Computed values

| crystal | space group | system | method | result |
|---|---|---|---|---|
| MgPtPdAl | F4̄3m | (110) surface, 17.4 Å slab | HSE | density of electronic states g(E) within roughly 0.2 eV on either side of the Fermi level 0.320 states/eV per atom |
| AlBNP | P3m1 | - | r²SCAN | length of lattice vector a 3.157 angstrom; c 5.305 angstrom; crystal density 3.001 g cm⁻³; average nearest-neighbor distance 1.772 angstrom; average distance from P to its 3 nearest neighbors 1.973 angstrom |